Computed values

1. Zr2NH2 (P-3m1): r²SCAN line resistivity at 8 nm linewidth and 300 K (square cross-section, r2SCAN) 24.5 μΩ-cm
2. Sc2NH2 (P-3m1): r²SCAN line resistivity at 8 nm linewidth and 300 K (square cross-section, r2SCAN) 38.1 μΩ-cm, density × phonon-limited electrical resistivity at 300 K 91.5 μΩ cm g/cm³
3. LiAu4 (I4/m): r²SCAN line resistivity at 8 nm linewidth and 300 K (square cross-section, r2SCAN) 22.4 μΩ-cm
4. Li4Pt (I4/m): r²SCAN line resistivity at 8 nm linewidth and 300 K (square cross-section, r2SCAN) 33.4 μΩ-cm
5. ZrNb3O (P4/nmm): r²SCAN line resistivity at 8 nm linewidth and 300 K (square cross-section, r2SCAN) 27.0 μΩ-cm
6. InBi (indium monobismuthide) (P4/nmm): r²SCAN line resistivity at 8 nm linewidth and 300 K (square cross-section, r2SCAN) 65.6 μΩ-cm
7. ScMg4Hf3Ir8 (Pm-3m): r²SCAN line resistivity at 8 nm linewidth and 300 K (square cross-section, r2SCAN) 17.5 μΩ-cm
8. YTcRu (Ima2): r²SCAN line resistivity at 8 nm linewidth and 300 K (square cross-section, r2SCAN) 54.4 μΩ-cm
9. LiAg4 (I4/mmm): r²SCAN line resistivity at 8 nm linewidth and 300 K (square cross-section, r2SCAN) 12.3 μΩ-cm
10. TbNiSi2 (Cmcm): r²SCAN line resistivity at 8 nm linewidth and 300 K (square cross-section, r2SCAN) 28.9 μΩ-cm
11. CoNi4Zn2Si8 (I-4m2): r²SCAN line resistivity at 8 nm linewidth and 300 K (square cross-section, r2SCAN) 23.1 μΩ-cm
12. ScZr3C4 (Pm-3m): r²SCAN line resistivity at 8 nm linewidth and 300 K (square cross-section, r2SCAN) 18.4 μΩ-cm
13. Y4Be4Al3Si (P-6m2): r²SCAN line resistivity at 8 nm linewidth and 300 K (square cross-section, r2SCAN) 53.7 μΩ-cm
14. Hf2BTe (P63/mmc): r²SCAN line resistivity at 8 nm linewidth and 300 K (square cross-section, r2SCAN) 41.2 μΩ-cm
15. Sc4B4CO (R3m): r²SCAN line resistivity at 8 nm linewidth and 300 K (square cross-section, r2SCAN) 36.1 μΩ-cm
16. LuHfInN (P63mc): r²SCAN line resistivity at 8 nm linewidth and 300 K (square cross-section, r2SCAN) 20.5 μΩ-cm
17. Sc3SiSe2 (C2/m): r²SCAN line resistivity at 8 nm linewidth and 300 K (square cross-section, r2SCAN) 44.4 μΩ-cm
18. MgCuGe (F-43m): r²SCAN line resistivity at 8 nm linewidth and 300 K (square cross-section, r2SCAN) 18.1 μΩ-cm
19. Ag5Pb2O6 (P-31m): r²SCAN line resistivity at 8 nm linewidth and 300 K (square cross-section, r2SCAN) 92.4 μΩ-cm
20. Sc3As2Te (P-3m1): r²SCAN line resistivity at 8 nm linewidth and 300 K (square cross-section, r2SCAN) 37.1 μΩ-cm
21. Dy2IrAu (Fm-3m): r²SCAN line resistivity at 8 nm linewidth and 300 K (square cross-section, r2SCAN) 23.8 μΩ-cm
22. ScVB4 (P6/mmm): r²SCAN line resistivity at 8 nm linewidth and 300 K (square cross-section, r2SCAN) 23.5 μΩ-cm
23. Li2Zr5N7 (C2/m): r²SCAN line resistivity at 8 nm linewidth and 300 K (square cross-section, r2SCAN) 92.4 μΩ-cm
24. NdCoC2 (Amm2): r²SCAN line resistivity at 8 nm linewidth and 300 K (square cross-section, r2SCAN) 89.1 μΩ-cm
25. HfN (hafnium(III) nitride) (P63/mmc): r²SCAN line resistivity at 8 nm linewidth and 300 K (square cross-section, r2SCAN) 38.3 μΩ-cm
26. Li2PtAl (F-43m): r²SCAN line resistivity at 8 nm linewidth and 300 K (square cross-section, r2SCAN) 20.1 μΩ-cm
27. C14 WBe2 (P63/mmc): r²SCAN line resistivity at 8 nm linewidth and 300 K (square cross-section, r2SCAN) 40.6 μΩ-cm
28. ZrN (zirconium(III) nitride) (R-3m): r²SCAN line resistivity at 8 nm linewidth and 300 K (square cross-section, r2SCAN) 23.5 μΩ-cm
29. La3S4 (I-43d): r²SCAN line resistivity at 8 nm linewidth and 300 K (square cross-section, r2SCAN) 384.2 μΩ-cm
30. YRh2Si2 (I4/mmm): r²SCAN line resistivity at 8 nm linewidth and 300 K (square cross-section, r2SCAN) 22.8 μΩ-cm
31. PrCu2Al3 (P6/mmm): r²SCAN line resistivity at 8 nm linewidth and 300 K (square cross-section, r2SCAN) 35.3 μΩ-cm
32. HfZn (Pm-3m): r²SCAN line resistivity at 8 nm linewidth and 300 K (square cross-section, r2SCAN) 60.1 μΩ-cm